Computed values

At the DFT-r2SCAN level, a (111) thin film of YIn3 (slab thickness of about 11 Å) shows a work function of 4.03 eV.
At the DFT-PBE level, HfZrO4 (HZO) (space group No. 88) shows an atomic volume of 11.4 A^3/atom.
At the DFT-r2SCAN level, a (11-20) slab of O3-type sodium cobalt oxide (thickness t = 8.7 Å) shows a VBM depth below vacuum of 3.59 eV.
According to MACE-MPA-0+D3(BJ) (machine-learned potential), a neutral missing S atom (v_S) (next to 3 Sn) in HfSnS4 (space group No. 164) (24-atom cell, μi = μi(pure element)) has a formation enthalpy of 1.94 eV.
According to DFT-PBE, substitutional Ti on the Bi site (Ti_Bi) in Bi2O2Se (bismuth oxyselenide) (space group No. 139) (sublattice concentration 1/10) (remark: doubtful) has a total spin moment per cell of 0.927 μ_B.
At the PBE+D3(BJ) level, a sheet of SnCuO2 (space group P4mm) (1 layer) shows an enthalpy of formation of -0.74 eV/atom.
According to BLYP, an ultrathin sheet of α-stannous oxide (space group No. 129) (4-layer) has a VBM depth below vacuum of 4.01 eV. In the lab, SnO (P4/nmm) shows an ionisation energy of 4.65 eV (film, p-type, measured in air, photoelectron spectroscopy in air).
At the DFT-PBE level, a neutral Cd antisite on the Te site (Cd_Te) in CdZnSeTe (space group No. 156) (36-atom cell, μi = μi(pure element)) (remark: doubtful) shows a formation enthalpy of 3.10 eV.
According to MS2, Ti4AlSi3 (space group No. 6) (remark: doubtful: it includes the strain energy of another functional's geometry) has an enthalpy of formation of -0.58 eV/atom.
At the DFT-PBE level, a (010) slab of orthorhombic lithium indium selenide (thickness t = 12.8 Å) shows a mean nearest-neighbour distance of 2.552 Å, a distance between the top and bottom atomic planes of the slab of 11.16 Å and a shortest interatomic distance of 2.467 Å.
At the PBE+D3(BJ) level, Ta3S5Te (space group No. 8) shows an enthalpy of formation of -1.02 eV/atom.
At the r2SCAN+D3(BJ)-ATM+SOC level, a (110) slab of PtAgCuZn (space group No. 25) (thickness t = 8.9 Å) (remark: doubtful: the k-mesh, or the interpolation on it, may be too coarse) shows a work function of 4.84 eV.